Computed values

Crystal & Symmetry & System & Method & Remark & Result \\
\hline
the reaction chain-C6* → CCCCC* + C* on Ru/Si-terminated CsCl-type RuSi(110) & - & chain-C6: a chain of bare carbon atoms & harmonic transition-state theory on r²SCAN+rVV10//rev-vdW-DF2 & the same calculation in rev-vdW-DF2 missed its lab check on barriers; the surface itself rearranges; a much lower path may exist & log10 of the forward rate constant in s⁻¹ at 200 °C -9.5; log10 of the forward rate constant in s⁻¹ at 300 °C -5.6; log10 of the forward rate constant in s⁻¹ at 400 °C -2.8; log10 k$_{b}$ (s⁻¹ per site, unit coverages) at 300 °C -1.4 \\
AlN & - & Ge-on-Al substitution adjacent to a native N interstitial, most stable geometry for each charge state & r²SCAN & not checked against measurements & lowest principal elastic dipole moment at charge -2 and E$_{F}$ = E$_{v}$ (positive sign: defect expands the lattice) 11.7 eV; middle eigenvalue of the elastic dipole tensor, charge state -2, E$_{F}$ at the valence band maximum (positive for lattice expansion) 17.6 eV; maximum principal elastic dipole, charge -2, E$_{F}$ − E$_{VBM}$ = 0 (positive for expansion) 28.3 eV \\
the reaction CHCHCHC* → CHCHCC* + H* on Al-terminated Al3Ti(110) & - & - & RPBE//rev-vdW-DF2 & not checked against measurements & ΔE of reaction with adsorbates at infinite separation 0.82 eV \\
CH$_{3}$O adlayer on Si-terminated TaSi$_{2}$(10-12) & - & A = 1.53 nm² & r²SCAN+rVV10//rev-vdW-DF2 & not checked against measurements & mean energy of formation per adspecies at a surface density of 0.7 nm⁻², relative to CH$_{4}$(g), H$_{2}$O(g) and H$_{2}$(g) -0.22 eV; mean energy of formation per adspecies at a surface density of 2.6 nm⁻², relative to CH$_{4}$(g), H$_{2}$O(g) and H$_{2}$(g) -0.12 eV; mean energy of formation per adspecies at a surface density of 3.9 nm⁻², relative to CH$_{4}$(g), H$_{2}$O(g) and H$_{2}$(g) -0.07 eV; mean energy of formation per adspecies at a surface density of 5.2 nm⁻², relative to CH$_{4}$(g), H$_{2}$O(g) and H$_{2}$(g) -0.04 eV; mean energy of formation per adspecies at a surface density of 6.5 nm⁻², relative to CH$_{4}$(g), H$_{2}$O(g) and H$_{2}$(g) 0.01 eV \\
gaseous NbI & - & name: niobium monoiodide & ωB97M-V//ωB97X-D3(BJ) & not checked against measurements; a ground state's spin is unsure; probably a little low, as the bonds to iodine come out too short & E(neutral) − E(anion) at the anion's equilibrium geometry 1.30 eV \\
alpha-quartz SiO$_{2}$ & - & C-on-Si substitution adjacent to a native O interstitial, charge +1, spin 1/2, about C1 symmetry, nucleus: C with 3 O at 1.27 to 1.28 Å, part of the defect, 3.01 Å from the atom with the most spin & DD-PBE0 on HSE06 geometries & - & carbon-13 contact hyperfine coupling 0.02 MHz; anisotropic ¹³C HFC A$_{aniso}$ (A∥ = A$_{iso}$ + 2A_aniso) 0.68 MHz; N↑ − N↓ in the atom's Voronoi cell -0.001 electrons \\
WSi$_{2}$ & I4/mmm, no. 139 & P randomly substituted for Si, c = 3.2/100 per lattice site, or 5% relative to Si sites only & r²SCAN on PBEsol geometries & - & N(E$_{F}$) 0.15 states/(eV atom) \\
single Mg atom inserted into an organosilicate glass network (SiCOH) with a 2:3 ratio of methyl groups to Si atoms & - & charge q = +1, E$_{F}$ − E$_{VBM}$ = E$_{g}$/2, mean of the per-cell minimum-energy sites & HSE06 on r²SCAN geometries & not checked against measurements; the glass is a bond-switching model & solution energy relative to an isolated Mg atom -0.62 eV \\
amorphous In-Ga-Zn-O (In:Ga:Zn = 5:1:6) & - & O atom (bonded to 1 In and 3 Zn; 3.25 Å from the defect) at an O vacancy (charge +2; the missing O was bonded to 2 In and 2 Zn; nearest metals In at 2.5 Å, Zn at 2.6 Å, Zn at 2.6 Å, Zn at 2.6 Å and In at 2.7 Å) & LAK on r²SCAN geometries & such values missed their lab check; a learned potential made the glass & electric quadrupole coupling constant C_Q of the O-17 nucleus 3.20 MHz \\
WC & P-6m2, no. 187 & isolated [2-1-10] nanowire with a diameter of 1.09 nm, made, 26 atoms per unit cell, composition W$_{13}$C$_{13}$ & RPBE on rescaled r²SCAN geometries & not checked against measurements & excess energy with respect to bulk at 0 K 0.878 eV atom⁻¹; surface excess energy based on nominal area at 0 K 3.62 J m⁻² \\
Cd-doped GaAs (F-43m, 3.4×10²⁰ cm⁻³, 1.56% of Ga sites substituted) & - & periodic neutral impurities, r2SCAN lattice of the undoped host, spin-orbit coupling neglected & r²SCAN & the same calculation in HSE06 missed its lab check & absorption-edge blueshift 0.234 eV; m*$_{h}$,opt 0.418 m_0; unscreened plasma frequency 1.06 eV \\
amorphous In-Ga-Zn-O (In:Ga:Zn = 1:3:6) & - & O atom (neighbours Ga at 1.84 Å (which has 4 O), Ga at 1.88 Å (4 O), Zn at 1.98 Å (4 O); 3.63 Å from the defect) at an O vacancy (charge 0; the missing O was bonded to 2 Ga and 1 Zn; nearest metals Ga at 1.3 Å, Ga at 1.3 Å, Zn at 3.0 Å, Zn at 3.0 Å and Zn at 3.5 Å), broadening = 1 eV, energy calibrated to expt. ZnO peak & LAK with a full core hole on r²SCAN geometries & such values missed their lab check; a learned potential made the glass; includes a lasting rearrangement of the glass & O K-edge absorption onset at a cross section of 0.25 Mb 532.63 eV; centroid energy of the O K-edge absorption spectrum between 528 and 548 eV 538.72 eV; photon energy of the 1st of 3 absorption maxima at the oxygen K edge 534.7 eV; energy position of oxygen K-edge XANES peak 2 of 3 537.5 eV; photon energy at the 3rd of 3 O K-edge absorption maxima 546.2 eV \\
gas-phase dissociation SnMe2Br → SnMeBr + CH3 & - & - & r²SCAN-D4//ωB97X-D3(BJ) & not checked against measurements & D_0 1.32 eV \\
Al$_{7}$InN$_{8}$ & Cm, no. 8 & Er-on-In substitution, ordered structure, atoms exchanged with the bulk elements & rev-vdW-DF2 with HSE06 band edges & the guest's 4f shell is frozen; not checked against measurements & formation energy with the Fermi level at midgap -2.17 eV; energetically most favorable charge state, Fermi level halfway between VBM and CBM 0.00 e \\
the reaction Ta(CH3NCH2)* → Ta* + CH3NCH2* on N-terminated ε-TaN(10-11) & - & - & harmonic transition-state theory on r²SCAN+rVV10//rev-vdW-DF2 & the same calculation in rev-vdW-DF2 missed its lab check on barriers & log10 of the forward rate constant in s⁻¹ at 200 °C -3.5; log10 of the forward rate constant in s⁻¹ at 300 °C -0.6; log10 of the forward rate constant in s⁻¹ at 400 °C 1.4; log10 k$_{b}$ (s⁻¹ per site, unit coverages) at 300 °C 2.9 \\
Ru(PF$_{2}$)$_{2}$(PF$_{3}$)$_{2}$* → Ru(PF$_{2}$)$_{2}$(PF$_{3}$)* + PF$_{3}$* on Ru(0001) & - & - & harmonic transition-state theory on RPBE//rev-vdW-DF2 & - & log10 of the forward rate constant in s⁻¹ at 200 °C 3.9; log10 of the forward rate constant in s⁻¹ at 300 °C 5.4; log10 of the forward rate constant in s⁻¹ at 400 °C 6.5 \\